DFT results

LaSc2NbS6 (P-1, No. 2) by r2SCAN+rVV10 → density 4.00 g/cm³, energy above competing phases 74 meV/atom, cohesive energy 5.83 eV/atom
Ba2Sr2BeO5 (P21/m, No. 11) by r2SCAN → density 5.01 g/cm³, energy above competing phases 79 meV/atom, cohesive energy 5.40 eV/atom
Ni3InP5 (P4/mbm) by r2SCAN+rVV10 → density 5.18 g/cm³, energy above competing phases 319 meV/atom, cohesive energy 4.03 eV/atom, states at Fermi level 0.21 per eV per atom
BaCu3NbO5 (P2221, No. 17) by r2SCAN → density 5.65 g/cm³, energy above competing phases 52 meV/atom, cohesive energy 5.37 eV/atom
ScTa3N6 (Ia-3, No. 206) by r2SCAN → density 9.52 g/cm³, energy above competing phases -1 meV/atom, cohesive energy 7.12 eV/atom
Zr3TiN5 (P63/mmc, No. 194) by r2SCAN → density 5.91 g/cm³, energy above competing phases 116 meV/atom, cohesive energy 6.80 eV/atom, states at Fermi level 0.21 per eV per atom
TaW2Ge (P4/mmm, No. 123) by r2SCAN → density 16.06 g/cm³, energy above competing phases 96 meV/atom, cohesive energy 7.01 eV/atom, states at Fermi level 0.30 per eV per atom
CaAlO2 (I41/a, No. 88) by r2SCAN → density 2.29 g/cm³, energy above competing phases 275 meV/atom, cohesive energy 5.59 eV/atom
Ag3ScO3 (P21/m, No. 11) by r2SCAN → density 6.92 g/cm³, energy above competing phases 50 meV/atom, cohesive energy 4.46 eV/atom
MnTaN (P4/nmm, No. 129) by PBEsol → density 12.89 g/cm³, energy above competing phases 108 meV/atom, states at Fermi level 0.93 per eV per atom
NaInTe2 (I-42d) by r2SCAN+rVV10 → density 4.39 g/cm³, energy above competing phases 23 meV/atom, cohesive energy 2.90 eV/atom
Ir4B (P21/m, No. 11) by r2SCAN → density 19.72 g/cm³, energy above competing phases 56 meV/atom, cohesive energy 7.00 eV/atom, states at Fermi level 0.56 per eV per atom
HfSi3 (Pmma, No. 51) by r2SCAN → density 6.36 g/cm³, energy above competing phases 41 meV/atom, cohesive energy 5.48 eV/atom, states at Fermi level 0.18 per eV per atom
AuGaZrO4 (C2/m, No. 12) by r2SCAN → density 7.95 g/cm³, cohesive energy 5.63 eV/atom
Mn3O2(OH)2 (I213, No. 199) by r2SCAN+U → density 3.60 g/cm³, energy above competing phases 71 meV/atom
Zn2HfO4 (P4122) by r2SCAN → density 7.56 g/cm³, cohesive energy 5.44 eV/atom